At the r²SCAN+D3(BJ) level, CSe2 (Pbcn) shows an average volume per atom of 29.7 Å³ per atom.

According to hybrid DFT (HSE06), SiGe (P3m1) has an average volume per atom of 21.3 Å³ per atom.